Within GGA-PBEsol, rhombohedral NaLaIn2I6 (R3) is found to have an elastic constant C13 of 11.23 GPa, an elastic constant C33 of 13.82 GPa, an elastic constant C44 of 4.45 GPa, a Poisson's ratio from the Hill-averaged bulk and shear moduli of 0.396, a polycrystalline longitudinal elastic wave velocity vl of 2.002 km/s and a polycrystalline shear wave velocity of 0.830 km/s.
Within LDA, BaPb2Te3 (P-3m1) is found to have an elastic constant C13 of 36.63 GPa, an elastic constant C33 of 63.43 GPa, an elastic constant C44 of 40.33 GPa, a Poisson's ratio from the Hill-averaged bulk and shear moduli of 0.277, a polycrystalline longitudinal elastic wave velocity vl of 3.200 km/s and a polycrystalline shear wave velocity of 1.778 km/s.
Within GGA-PBEsol, tetragonal Y2PdMn3Sn4 (P-4m2) is found to have an elastic constant C13 of 73.92 GPa, an elastic constant C33 of 98.35 GPa, an elastic constant C44 of 12.71 GPa, a maximum local spin moment of 3.675 μB, a Poisson's ratio from the Hill-averaged bulk and shear moduli of 0.400 and a polycrystalline longitudinal elastic wave velocity vl of 3.713 km/s.
Within r²SCAN, rhombohedral BaSrSbBr (R3m) is found to have an elastic constant C13 of 15.55 GPa, an elastic constant C33 of 27.94 GPa, an elastic constant C44 of 13.80 GPa, a Poisson's ratio from the Hill-averaged bulk and shear moduli of 0.268, a polycrystalline longitudinal elastic wave velocity vl of 3.009 km/s and a polycrystalline shear wave velocity of 1.695 km/s.